Calculated properties

a-Ga2O3, O atom (bonded to 3 Ga; 3.19 Å from the defect) at interstitial H (charge +1; as a hydroxyl; nearest metals Ga at 2.4 Å, Ga at 2.5 Å, Ga at 2.7 Å, Ga at 3.0 Å and Ga at 3.5 Å) / r²SCAN (remark: such values missed their lab check; a learned potential made the glass; includes a lasting rearrangement of the glass) / quadrupole coupling C_Q of ¹⁷O: 5.82 MHz / field-gradient asymmetry η: 0.39
cubic Y2O3 [Ia-3], Hf on Y's site next to N on O's site, charge -1, spin 1/2, on the Y site with 6 O at a mean 2.28 Å, about C1 symmetry, nucleus: Y with 6 O at 2.24 to 2.36 Å, 3.8 Å from the atom with the most spin / r2SCAN on HSE06 geometries / net spin on the atom (in its Voronoi cell): 0.141 electrons